orthorhombic Ir2Cr in #69; PBEsol+DMFT; maximum long-time d-shell magnetic moment in the paramagnetic phase: 0.397 Bohr magnetons; maximum equal-time d-shell moment: 2.040 Bohr magnetons; ratio of the quasiparticle effective mass to the band mass: 1.229
BaPdGeSi2 in I4mm; DFT (r2SCAN); lattice parameter a: 4.452 Å; length of lattice vector c: 10.41 Å; mass density: 5.994 g/cm3; mean nearest-neighbor separation: 2.671 Å
cubic SnPt4Zr in #216, on the lattice of ZrNi4Sn; DFT (PBEsol); computed band gap: 0.0 eV
tetragonal CuNa4KO2Se in #123; DFT (r2SCAN) (remark: doubtful: two programs disagree under PBEsol); birefringence n∥ − n⊥ relative to the optic axis: 0.023
tetragonal Rh2RuTa in #123; PBEsol+DMFT; maximum long-time d-shell magnetic moment in the paramagnetic phase: 0.146 Bohr magnetons; maximum equal-time d-shell moment: 1.532 Bohr magnetons; ratio of the quasiparticle effective mass to the band mass: 1.164
tetragonal HgCuLiSiS4 in #82; DFT (r2SCAN); lowest Γ-point phonon frequency excluding acoustic modes (imaginary reported as negative): 50.12 1/cm
hexagonal Cd5Pt in #187; PET-OMat-S (machine-learned potential); G_VRH: 11.24 GPa; modulus of elasticity (Hill average): 31.44 GPa; elastic stiffness c11: 70.23 GPa; elastic stiffness c12: 47.81 GPa; elastic stiffness c13: 41.62 GPa; elastic stiffness c33: 66.25 GPa
orthorhombic W2TiC2 in #71; DFT (r2SCAN); mass density: 12.44 g/cm3; mean nearest-neighbor separation: 2.109 Å; lattice parameter a: 3.017 Å; b: 4.282 Å; length of lattice vector c: 9.083 Å; mean W-site bond distance (CN = 4): 2.124 Å
RuN2 in Pnnm, +4.5% uniaxial strain along [001], other dimensions held; DFT (r2SCAN); ΔE vs. the undeformed cell: 23.91 meV per atom; uniaxial stress (+ tensile, − compressive): 17.93 GPa
tetragonal Cu4Zr6TiSc in #107; DFT (PBEsol); lowest Γ-point phonon frequency excluding acoustic modes (imaginary reported as negative): 74.88 1/cm
tetragonal Al2CO (aluminum monoxycarbide) in #115; MACE-MPA-0 (machine-learned potential); bulk modulus: 174 GPa
orthorhombic VMgO3 in #63, +1.6% biaxial strain in the (100) plane; hybrid DFT (HSE06); computed band gap: 4.0 eV
orthorhombic WNbCN in #38; DFT (PBEsol); E_f: -0.7 eV per atom
monoclinic AlNaSe2 in #15, +1.6% biaxial strain in the (001) plane, other dimensions held; HISS (remark: without LO-TO splitting); highest phonon wavenumber at q = 0 (without LO–TO splitting): 435 1/cm
cubic Ca3MgO4 in #215, on the lattice of MgCd3O4; DFT (PBEsol); lowest Γ-point phonon frequency excluding acoustic modes (imaginary reported as negative): 147.3 1/cm
tetragonal ZnKSb in #129; DFT (r2SCAN) (remark: doubtful: it includes the strain energy of another functional's geometry); E_f: -0.5 eV per atom
B4P3Sb in Amm2; hybrid DFT (HSE06); computed minimum direct band gap: 1.206 eV
orthorhombic Pt2MnTa in #69; DFT (PBEsol); near-Fermi-level density of states (DOS, window half-width ≈ 0.4 eV): 0.617 states/eV per atom; spin polarization ratio near the Fermi energy: -17.64 %; maximum local spin moment: 2.820 Bohr magnetons
orthorhombic InAg2 in #63, +1.5% biaxial strain in the (001) plane; DFT (r2SCAN); volume per atom: 19 A^3/atom
orthorhombic Au2SiTe3 in #36; DFT-LDA (remark: doubtful: it includes the strain energy of another functional's geometry); E_f: 0.1 eV per atom
tetragonal SnAuSr in #129; hybrid DFT (HSE06); near-Fermi-level density of states (DOS, window half-width ≈ 0.2 eV): 0.500 states/eV per atom
rhombohedral SnGe2Si3N8 in #166; vdW-DF3-opt1; directionally averaged hole effective mass (harmonic mean): 1.178 m_e
trigonal ZrLiRbF6 in #149, on the lattice of CsLiZrF6; DFT (r2SCAN); lowest Γ-point phonon frequency excluding acoustic modes (imaginary reported as negative): 50.17 1/cm; mean clamped-ion dielectric constant: 1.875; orientationally averaged refractive index in the long-wavelength limit: 1.369; birefringence n∥ − n⊥ relative to the optic axis: -0.019
Ti2ZnGe3 in Amm2; PET-OMAD-S (machine-learned potential); G_VRH: 74.85 GPa; modulus of elasticity (Hill average): 184.5 GPa; VRH Poisson's ratio: 0.233; longitudinal acoustic velocity (polycrystalline average): 5.602 km/s; aggregate shear-wave velocity VS: 3.307 km/s; Debye temperature ΘD from the average sound velocity: 439.2 K
triclinic PdSe6Br2 in #2; hybrid DFT (HSE06); computed band gap: 1.6 eV
InAl5 in Pmmm, on the lattice of AgAl5; hybrid DFT (HSE06); near-Fermi-level density of states (DOS, window half-width ≈ 0.2 eV): 0.368 states/eV per atom
L12 TaCo3 in Pm-3m; hybrid DFT (HSE06); near-Fermi-level density of states (DOS, window half-width ≈ 0.4 eV): 0.388 states/eV per atom; highest Gamma-point phonon wavenumber of the calculated cell: 312.5 1/cm
trigonal InMgP in #156; SCAN; near-Fermi-level density of states (DOS, window half-width ≈ 0.2 eV): 0.132 states/eV per atom
ReRu2 in P63/mmc; DFT (PBEsol); elastic stiffness c33: 713.2 GPa; elastic stiffness c44: 208.9 GPa; direction-averaged Drude plasma frequency: 7.194 eV; in-plane Drude plasma frequency: 7.343 eV; c-axis Drude plasma frequency: 6.885 eV; direction-averaged resistivity scaling figure of merit (ρ0λ): 6.131 10⁻¹⁶ Ω m²
tetragonal RuRb2O2Cl4 in #139, on the lattice of Cs2RuO2Cl4; r2SCAN+D3(BJ); lowest Γ-point phonon frequency excluding acoustic modes (imaginary reported as negative): -124.2 1/cm; mean clamped-ion dielectric constant: 2.705; orientationally averaged refractive index in the long-wavelength limit: 1.645
monoclinic MgNaRbO2 in #15, +3% biaxial strain in the (001) plane, other dimensions held; DFT (PBEsol); lowest Γ-point phonon frequency excluding acoustic modes (imaginary reported as negative): 45.35 1/cm; mean clamped-ion dielectric constant: 3.104; orientationally averaged refractive index in the long-wavelength limit: 1.762
rhombohedral C5P4 in #161; OFR2; computed minimum direct band gap: 2.640 eV